Calculated properties

Crystal, Symmetry, Functional, Formation energy per atom [eV atom⁻¹]
AlGaAg₂O₄, Pnnm, PBEsol, -1.65